DFT results

galena (lead sulphide) by DFT (r2SCAN) → m*_DOS,e 0.47 mₑ, electron effective mass in the lightest direction 0.20 mₑ, effective electron mass m_n* in the direction of largest mass 0.20 mₑ, vertical energy gap from the conduction band edge to the next band up 1.55 eV, hole DOS mass 0.42 mₑ, m_h* along the lightest direction 0.17 mₑ [measured: electron mass = 0.1 m_e, hole mass = 0.1 m_e]
MgNaPt (F-43m) by DFT (r2SCAN) → theoretical VBM–CBM gap 0.0 eV
Nb2Ir2SnSb (P-4m2) by DFT (r2SCAN) → largest local moment 0.39 Bohr magnetons, saturation magnetic polarisation J_s 0.09 T, spin polarization ratio at the Fermi energy (absolute value) 82 %, lowest energy among non-FM spin configurations, referenced to FM 12 meV per magnetic atom
CaH₆Si (F-43m) by r2SCAN+rVV10 → cell volume per atom 10 A^3/atom
RbHg3 (P63/mmc) by DFT (r2SCAN) → unscreened plasma frequency ω_p from the r²SCAN functional 4.03 eV, r2SCAN electron-phonon resistivity at 77 K in the Ziman approximation 15.19 μΩ·cm, phonon-limited temperature coefficient of resistivity α (r2SCAN, 300 K) 0.33 % per K, Drude relaxation time at room temperature 5.0 fs, maximum-to-minimum directional resistivity ratio from the r²SCAN functional 4.12, ρ_ph(300 K) along the best-conducting direction (r2SCAN) 30.16 μΩ·cm
Sr(BH4)2 (R-3) by DFT (r2SCAN) → mass density 1.73 g cm⁻³, E_compound − E_competing phases -80 meV atom⁻¹, E_coh per atom 3.41 eV atom⁻¹
S₂ScTl (P6₃/mmc) by DFT (r2SCAN) → cell volume per atom 23 A^3/atom
B₂LiRu₂ (I4₁/amd) by DFT (r2SCAN) → cell volume per atom 10 A^3/atom
CaLi₂O₄Ti (I-42m) by DFT (r2SCAN) → high-frequency dielectric constant 3.52, frequency of the softest optical mode at the Brillouin-zone center 190 cm⁻¹, wavenumber of the highest vibrational mode at the Brillouin zone center with TO–LO splitting 836 cm⁻¹
MgS2 (Pnma) by DFT (r2SCAN) → theoretical minimum direct band gap 1.86 eV
Lu2CoGa8 (P4/mmm) by DFT (r2SCAN) → mass density 8.61 g cm⁻³, E_compound − E_competing phases -2 meV atom⁻¹, E_coh per atom 3.74 eV atom⁻¹, total density of states (TDOS) at E_F 0.35 per eV per atom
rhombohedral barium titanium oxide (R3m) by DFT (r2SCAN) → hydrostatic piezoelectric charge coefficient 23.6 pC/N, lowest principal piezoelectric d coefficient (E ∥ polar axis) 5.4 pC/N, maximum shear piezoelectric coefficient 330.2 pC/N, maximum thickness-shear mode (TSM) coupling k² 78.5 %
Hf₄N₅ (I4/m), temperature: 1600 by PET-MAD → mean linear thermal expansion coefficient from 300 to 1600 K by molecular dynamics with a universal interatomic potential 8.8 ×10⁻⁶ K⁻¹, thermal expansion anisotropy (max − min over the cell axes) from 300 K to 1600 K in MD with a universal interatomic potential 4.9 ×10⁻⁶ K⁻¹
K5V3F20 (C2/m) by r2SCAN+rVV10 → cell volume per atom 15 A^3/atom
PbZn4Te5 (P3m1) by hybrid DFT (HSE06) → theoretical minimum direct band gap 1.86 eV
Pt4Be3 (P4/mmm) by DFT (r2SCAN) → total magnetic moment per atom 0.0 μB/atom
SbOBr (Pnma) by the Bethe-Salpeter equation (on r2SCAN's bands) → S_1 exciton binding energy (BSE) 0.430 eV, first bright exciton energy above S_1 0.000 meV, first bright exciton's total oscillator strength 1.62 per nm³, first bright exciton's oscillator strength in its most strongly absorbed polarisation 4.9 per nm³, singlet–triplet exchange splitting of the lowest exciton 433.1 meV
As₈P₆Sr₃ (P2₁/c) by hybrid DFT (HSE06) → theoretical minimum direct band gap 1.98 eV
Ga₂S₃ (gallium sesquisulfide) (Imm2) by DFT (r2SCAN) → E_f -0.8 eV atom⁻¹ [measured: Ga2S3 (Cc): formation enthalpy = -516.3 kJ/mol (298 K)]
Al2SnO(BO3)2 (R-3) by hybrid DFT (HSE06) → theoretical minimum direct band gap 5.08 eV
Hf2Hg (I4/mmm) by DFT (PBEsol) → room-temperature resistivity 54 μΩ·cm
Li₅P₂Pt₂ (R-3m), wavelength: 633, thickness: 10 by DFT (r2SCAN) → minimum plasma energy over polarizations 0.76 eV, reflectance R at λ = 633 nm 52 %, −Re(ε)/Im(ε) at a wavelength of 633 nm 0.22, L* 77, colour coordinate a* -5, b* 16
CuMn2InS4 (Pm) by DFT (r2SCAN) → mass density 4.05 g cm⁻³, E_compound − E_competing phases 31 meV atom⁻¹, E_coh per atom 3.92 eV atom⁻¹
O₂₂S₇Sr (P1) by r2SCAN+rVV10 → mass density 2.56 g cm⁻³, E_compound − E_competing phases 31 meV atom⁻¹, E_coh per atom 4.29 eV atom⁻¹
Cs₂I₆Th (Fm-3m), temperature: 300 by self-consistent phonons (a learned potential corrected by PBEsol, on DFT's structure as the potential relaxed it when warm) → lowest static phonon frequency in the supercell at room temperature from SCPH with a PBEsol-corrected machine-learning potential -8 cm⁻¹, static SCPH frequency of the lowest cell-doubling mode at room temperature with a PBEsol-corrected potential -8 cm⁻¹, static frequency of the lowest zone-centre optic mode at room temperature from SCPH using a potential corrected to PBEsol -8 cm⁻¹, anharmonicity metric σ_A (SCPH, T = 300 K, relaxed with an MLFF corrected to the PBEsol level) 0.39
Hg₂PbPd₅ (P4/mmm) by DFT (r2SCAN) → cell volume per atom 17 A^3/atom
Na3AuSe2 (R-3c) by r2SCAN, of the electrons alone, at long wavelengths → optical birefringence 0.494, refraction index 2.115
HN₂Ti₃ (R3m) by PBEsol with the coupling to phonons → electronic heat capacity coefficient γ_el 7.92 mJ/(mol K²)
A-type Y2O3 (P-3m1) by r2SCAN, of the electrons alone, at long wavelengths → refraction index 2.028, optical birefringence 0.050 [measured: Y2O3 (Ia-3): refractive index = 1.87 (at 5000 nm)]
Ba2LuBiO6 (Fm-3m) by DFT (r2SCAN) → E_f -2.7 eV atom⁻¹
Heusler Au₂InZr by DFT (r2SCAN) → ρ_ph(300 K) along the best-conducting direction (r2SCAN) 24.03 μΩ·cm, maximum-to-minimum directional resistivity ratio from the r²SCAN functional 1, r2SCAN electron-phonon resistivity at 77 K in the Ziman approximation 5.39 μΩ·cm, phonon-limited temperature coefficient of resistivity α (r2SCAN, 300 K) 0.341 % per K, Drude mean free time of electrons at room temperature from the r2SCAN functional 7.2 fs, unscreened plasma frequency ω_p from the r²SCAN functional 5.31 eV
B₅F₃GeO₇ (Cmc2₁) by DFT (r2SCAN) → mass density 2.97 g cm⁻³, E_coh per atom 6.09 eV atom⁻¹